DFT results

amorphous In-Zn-O with In:Zn = 5:1, In atom (bonded to 6 O; 2.82 Å from the defect) at interstitial H (charge -1; as a hydroxyl; nearest metals Zn at 2.2 Å, In at 2.3 Å, In at 2.6 Å, In at 2.8 Å and In at 3.4 Å) | r²SCAN (remark: not checked against measurements; a learned potential made the glass; it may ionize in a larger cell; metals trap two of the electrons, and in HSE06 such forms are almost never as stable as charge +1; without the cell's charged background, about 0.2 eV higher per unit of positive charge; with the core hole its sign may differ) | initial-state contribution to the In 1s binding energy shift from the average over In atoms in the defect-free film: -0.02 eV | initial-state ΔBE(In 1s) vs. the same atom without the defect: 0.00 eV
amorphous In-Ga-O with In:Ga = 1:1, In atom (bonded to 4 O; 2.59 Å from the defect) at interstitial H (charge -1; as a hydroxyl; nearest metals Ga at 2.3 Å, In at 2.6 Å, In at 2.7 Å, Ga at 2.7 Å and Ga at 2.7 Å) | r²SCAN (remark: not checked against measurements; a learned potential made the glass; metals trap two of the electrons, and in HSE06 such forms are almost never as stable as charge +1; includes a lasting rearrangement of the glass; without the cell's charged background, about 0.2 eV higher per unit of positive charge; with the core hole its sign may differ) | initial-state contribution to the In 1s binding energy shift from the average over In atoms in the defect-free film: -0.11 eV | initial-state ΔBE(In 1s) vs. the same atom without the defect: -0.18 eV
amorphous In-Ga-Zn oxide (In:Ga:Zn = 3:1:1), In atom (bonded to 5 O; 3.37 Å from the defect) at an O vacancy (charge +2; the missing O was bonded to 2 In and 1 Ga; nearest metals Ga at 1.7 Å, In at 2.1 Å, In at 2.3 Å, In at 3.2 Å and Ga at 3.3 Å) | r²SCAN (remark: not checked against measurements; a learned potential made the glass; without the cell's charged background, about 0.2 eV higher per unit of positive charge; with the core hole its sign may differ) | initial-state contribution to the In 1s binding energy shift from the average over In atoms in the defect-free film: -0.13 eV | initial-state ΔBE(In 1s) vs. the same atom without the defect: -0.10 eV
amorphous In-Zn-O with In:Zn = 2:1, In atom (bonded to 4 O; 3.80 Å from the defect) at an O vacancy (charge 0; the missing O was bonded to 3 In; nearest metals In at 1.6 Å, In at 2.0 Å, In at 2.1 Å, Zn at 3.6 Å and Zn at 3.6 Å) | r²SCAN (remark: not checked against measurements; a learned potential made the glass; with the core hole its sign may differ) | initial-state contribution to the In 1s binding energy shift from the average over In atoms in the defect-free film: 0.21 eV | initial-state ΔBE(In 1s) vs. the same atom without the defect: 0.04 eV
amorphous In-Ga-Zn-O (In:Ga:Zn = 10:1:1), In atom (neighbours O at 2.12, 2.17, 2.18, 2.21 and 2.39 Å; H at 1.82 Å; nearest metal Ga at 3.15 Å; 1.82 Å from the defect) at an O vacancy with one H 2.6 Å away (charge -1; as H on metal; the missing O was bonded to 3 In; the metals nearest to the vacant site are In at 1.9 Å, In at 2.2 Å, In at 2.3 Å, In at 2.9 Å and Zn at 3.2 Å) | r²SCAN (remark: not checked against measurements; a learned potential made the glass; it may ionize in a larger cell; metals trap two of the electrons, and in HSE06 such forms are almost never as stable as charge +1; without the cell's charged background, about 0.2 eV higher per unit of positive charge; with the core hole its sign may differ) | initial-state contribution to the In 1s binding energy shift from the average over In atoms in the defect-free film: -0.22 eV | initial-state ΔBE(In 1s) vs. the same atom without the defect: -0.24 eV
amorphous In-Ga-O with In:Ga = 1:2, In atom (bonded to 5 O; 3.59 Å from the defect) at an O vacancy (charge 0; the missing O was bonded to 3 In and 1 Ga; nearest metals Ga at 1.8 Å, In at 2.0 Å, In at 2.0 Å, In at 2.8 Å and In at 3.6 Å) | r²SCAN (remark: not checked against measurements; a learned potential made the glass; with the core hole its sign may differ) | initial-state contribution to the In 1s binding energy shift from the average over In atoms in the defect-free film: 0.01 eV | initial-state ΔBE(In 1s) vs. the same atom without the defect: -0.05 eV
amorphous In-Ga-Zn-O (In:Ga:Zn = 2:1:1), In atom (with a share of the trapped electrons; neighbours O at 2.07, 2.12, 2.17, 2.22 and 2.46 Å; nearest metal In at 2.82 Å; 2.6 Å from the defect) at an O vacancy (charge 0; the missing O was bonded to 2 In, 1 Ga and 1 Zn; nearest metals Ga at 2.2 Å, Zn at 2.2 Å, In at 2.3 Å, In at 2.6 Å and In at 3.0 Å) | r²SCAN (remark: not checked against measurements; a learned potential made the glass; includes a lasting rearrangement of the glass; with the core hole its sign may differ) | initial-state contribution to the In 1s binding energy shift from the average over In atoms in the defect-free film: 0.08 eV | initial-state ΔBE(In 1s) vs. the same atom without the defect: 0.28 eV
amorphous In-Ga-O with In:Ga = 2:1, In atom (bonded to 6 O; 3.70 Å from the defect) at an O vacancy (charge +2; the missing O was bonded to 2 In and 1 Ga; nearest metals Ga at 2.6 Å, In at 2.6 Å, In at 2.8 Å, In at 3.2 Å and In at 3.4 Å) | r²SCAN (remark: not checked against measurements; a learned potential made the glass; includes a lasting rearrangement of the glass; without the cell's charged background, about 0.2 eV higher per unit of positive charge; with the core hole its sign may differ) | initial-state contribution to the In 1s binding energy shift from the average over In atoms in the defect-free film: -0.06 eV | initial-state ΔBE(In 1s) vs. the same atom without the defect: 0.09 eV
amorphous In-Zn-O with In:Zn = 1:2, In atom (with a share of the trapped electrons; neighbours O at 2.16, 2.17, 2.22 and 2.34 Å; nearest metal Zn at 2.80 Å; 1.85 Å from the defect) at an O vacancy holding one H (charge -1; as H on metal; the missing O was bonded to 2 In and 2 Zn; nearest metals In at 1.9 Å, Zn at 2.1 Å, Zn at 2.1 Å, In at 2.2 Å and Zn at 3.5 Å) | r²SCAN (remark: not checked against measurements; a learned potential made the glass; it may ionize in a larger cell; metals trap two of the electrons, and in HSE06 such forms are almost never as stable as charge +1; without the cell's charged background, about 0.2 eV higher per unit of positive charge; with the core hole its sign may differ) | initial-state contribution to the In 1s binding energy shift from the average over In atoms in the defect-free film: 0.09 eV | initial-state ΔBE(In 1s) vs. the same atom without the defect: 0.28 eV
non-crystalline In$_{2}$O$_{3}$, In atom (bonded to 6 O; 3.91 Å from the defect) at an O vacancy holding one H (charge -1; as H on metal; the missing O was bonded to 3 In; nearest metals In at 1.7 Å, In at 1.9 Å, In at 2.2 Å, In at 3.3 Å and In at 3.7 Å) | r²SCAN (remark: not checked against measurements; a learned potential made the glass; the structure isn't a minimum in HSE06; it may ionize in a larger cell; metals trap two of the electrons, and in HSE06 such forms are almost never as stable as charge +1; without the cell's charged background, about 0.2 eV higher per unit of positive charge; with the core hole its sign may differ) | initial-state contribution to the In 1s binding energy shift from the average over In atoms in the defect-free film: -0.29 eV | initial-state ΔBE(In 1s) vs. the same atom without the defect: -0.15 eV
amorphous In-Ga-Zn-O (In:Ga:Zn = 2:3:1), In atom (bonded to 4 O; to 5 O without the defect; 2.71 Å from the defect) at an O vacancy (charge +2; the missing O was bonded to 2 In and 2 Ga; nearest metals Ga at 2.1 Å, In at 2.3 Å, Ga at 2.4 Å, In at 2.7 Å and Ga at 3.3 Å) | r²SCAN (remark: not checked against measurements; a learned potential made the glass; without the cell's charged background, about 0.2 eV higher per unit of positive charge; with the core hole its sign may differ) | initial-state contribution to the In 1s binding energy shift from the average over In atoms in the defect-free film: 0.45 eV | initial-state ΔBE(In 1s) vs. the same atom without the defect: 0.33 eV
amorphous In-Ga-Zn-O (In:Ga:Zn = 4:1:1), In atom (bonded to 6 O; 3.57 Å from the defect) at an O vacancy holding one H (charge +1; as H on metal; the missing O was bonded to 2 In, 1 Ga and 1 Zn; nearest metals Ga at 1.6 Å, Zn at 2.1 Å, In at 2.4 Å, In at 2.5 Å and Ga at 3.2 Å) | r²SCAN (remark: not checked against measurements; a learned potential made the glass; without the cell's charged background, about 0.2 eV higher per unit of positive charge; with the core hole its sign may differ) | initial-state contribution to the In 1s binding energy shift from the average over In atoms in the defect-free film: -0.25 eV | initial-state ΔBE(In 1s) vs. the same atom without the defect: -0.09 eV